Al4SbAs3 (P-43m, #215) by r2SCAN+rVV10 and r2SCAN (remark: signs depend on the cell's orientation) → piezoelectric constant d14 1.3 pC/N